Computed values

We ran r2SCAN+D3(BJ) on a neutral S vacancy defect (Vac_S) (site 3 of 4) in ordered PtSSe0.75Te0.25 in Pm (vs. pure elements, 24 atoms/cell) and found that its formation enthalpy is 2.2 eV.

When Si substituting for Al in AlB2 in P6/mmm (1 in 8) is calculated with HSE06, the substitution energy is 2.2 eV.

We ran r2SCAN on Ti substituting for Nb in NbWCo4 in P-3m1 (1 in 6) and found that its mean density of states in a window of roughly ±0.4 eV centred on E_F is 1.422 states/eV per atom.

When a neutral Ga-on-Ag antisite in CaAg3Ga2 in P6/mmm (36-atom cell, from the pure elements) is calculated with N12 (remark: doubtful: it includes the strain energy of another functional's geometry), the formation enthalpy is -0.2 eV.